First-principles data

According to hybrid DFT (HSE06), triclinic C26H14Cl2N2O4 (space group P-1, triclinic) has a calculated band gap of 1.70 eV.